Simulation summary

compound, space group, case, theory, remark, calculated band gap [eV], measured
Hf2AgCuK2Te6, #38, -, DFT (r2SCAN), doubtful: the gap is so narrow that the bands may be crossed or inverted, 0.06, -
SbPbF7, P-1, -, HISS, -, 6.23, -
ZrHfS2Te2, -, "two-dimensional crystal, uniaxial strain εyy = +0.5%, y in-plane and ⊥ shortest lattice vector", HSEsol, -, 0.00, -
BiInRb2I6, #225, -, hybrid DFT (HSE06), -, 0.85, -
ordered YAs0.75P0.25, #221, in the unit cell of Pu4As3P, rev-vdW-DF2, -, 0.00, -
Pt2HfSe6, #12, -, PBE0, -, 1.66, -
PtIr3Ba2, #12, -, DFT (r2SCAN), -, 0.00, -
InBiSb2Te6, #5, "Imm2 ordered phase, 67% dissimilar pairs", DFT (PBEsol), -, 0.00, -
AlCu6Zr, #123, -, DFT (r2SCAN), -, 0.00, -
Ti2CaO5, #2, -, hybrid DFT (HSE06), -, 4.46, -
Ga4Au3PdY2, #115, in the unit cell of Y2PdCu3Ga4, HSE12s, -, 0.00, -
Ca2HfNb3Ir4, C222, -, DFT (PBEsol), -, 0.00, -
Cs2SnBrCl3I2, Fmm2, -, PBE0-1/3, -, 3.63, -
Cu7Ru, Fm-3m, -, optB88-vdW, -, 0.00, -
ordered CdSe0.5Te0.5, #129, -1.5% [100] uniaxial strain, LAK, -, 0.00, -
Ni2UGe2, #139, "(100) in-plane biaxial strain of +3%, no out-of-plane cell relaxation", DFT-LDA, -, 0.00, "unstrained Ni2UGe2 (ThCr2Si2 type, I4/mmm): band gap 0 eV (a metal, no gap)"
GaTi2Si, #194, -, PBEsol+DMFT, -, 0.00, -
Al4PtCoRh2, #166, "(0001) in-plane biaxial strain of +2%, no out-of-plane cell relaxation", hybrid DFT (HSE06), -, 0.00, -
Nb3SnS5Se3, P3m1, at 0.5 GPa, hybrid DFT (HSE06), -, 0.00, -
K2NiF4-type SnBa2O4, -, +3% shear deformation between [110] and [001], DFT (PBEsol), -, 2.76, -
Cd4GeSiO8, #10, "(010) biaxial strain, ε = +0.8%", DFT (PBEsol), -, 0.71, -
Al7GaP2As6, #6, -, evGW0@PBEsol, -, 2.04, -
SnGaFe6, #187, in the unit cell of Fe6GaGe, N12, -, 0.00, -
PbSc4AsTe2, #10, -, hybrid DFT (HSE06), -, 0.00, -